DFT results

the Ag3F8 (010) surface (space group No. 14) (F-terminated, with Ag and F beneath) was studied in DFT-r2SCAN, where its local magnetic moment of the topmost Ag atoms equals 0.00 μB.

Within DD-RSH-CAM, the V_S defect in Sb16Se21S3 (space group No. 2) (site 2i at 0.12 0.81 0.3) (remark: further charges may be stable) is found to have a (2+/0) thermodynamic transition level above the valence band edge of 0.83 eV and a (2+/0) thermodynamic transition level below the conduction band edge of 0.60 eV.

P vacancy in HfP2S6 (space group Fdd2) was studied in r²SCAN+rVV10 with HSE06 band edges, where its (1+/0) thermodynamic transition level above the valence band edge equals 1.38 eV, its (1+/0) thermodynamic transition level below the conduction band edge equals 1.87 eV, its (0/1-) thermodynamic transition level above the valence band edge equals 1.71 eV and its (0/1-) thermodynamic transition level below the conduction band edge equals 1.53 eV.

Within r²SCAN+rVV10 with HSE06 band edges, MoW2Se6 (space group No. 187) (remark: only lower bounds) is found to have a p-type doping limit above the VBM of -2.16 eV and an n-type doping limit below the CBM of -0.72 eV.

Within r²SCAN+U, Cr2SiO4 (chromous orthosilicate) (space group No. 70) is found to have a calculated bandgap of 2.7 eV.

Within r²SCAN with HSE06 band edges, Ti vacancy in karrooite (MgTi2O5) (space group Cmcm) (remark: further charges may be stable) is found to have an unpaired-spin count for q = +2 of 0.00, an unpaired-spin count for q = +1 of 1, an unpaired-spin count for q = 0 of 0.00, an unpaired-spin count for q = -1 of 1, an unpaired-spin count for q = -2 of 0.00 and an unpaired-spin count for q = -3 of 1.

the Sn4AuK3 (110) surface (space group No. 59) (terminated by a half-occupied layer of K, with K and Sn beneath) was studied in DFT-r2SCAN, where its outward relaxation of surface K atoms relative to the slab center equals -0.50 Å.

The (110) face of Rb2MnCl4 (dirubidium manganese tetrachloride) (space group No. 139) (terminated by a half-occupied layer of Cl, with Rb2MnCl2 beneath) was studied in r²SCAN+U+rVV10, where its outward relaxation of surface Cl atoms relative to the slab center equals -0.14 Å.

S on O's site next to Zn on Ga's site in beta-Ga2O3 (space group C2/m) was studied in PBE0, where its Eb (S_O²⁺ + Zn_Ga¹⁻ → (S_O-Zn_Ga)¹⁺, positive if bound) equals 1.09 eV and its Eb (S_O⁰ + Zn_Ga¹⁻ → (S_O-Zn_Ga)¹⁻, positive if bound) equals 0.26 eV.

The F_Se defect in ZnHgSe2 (space group No. 122) (in the growth that favours it most) was studied in r²SCAN+rVV10 with HSE06 band edges (remark: further charges may be stable), where its formation energy with the Fermi level at midgap equals 0.77 eV.

Within DFT-r2SCAN, the (011) face of Sr(N3)2 (strontium diazide) (space group No. 70) (N-terminated, with N, N and Sr beneath, from the bulk band edges) is found to have an E_vac − E_VBM of 6.7 eV.

The V_Hg defect in HgLiCsTe2 (space group No. 119) was studied in r²SCAN+rVV10 with HSE06 band edges (remark: further charges may be stable), where its ZPL (e⁻ capture at q = -1) equals 0.75 eV, its reorganization energy for electron capture by the q = -1 defect equals 0.52 eV, its mean phonon energy Eph for capture of an electron by the -1 charge state equals 16 meV, its Huang–Rhys factor (lower bound) for electron capture in the -1 charge state equals 33.4 and its classical electron capture barrier ΔEb (initial charge -1) equals 0.03 eV.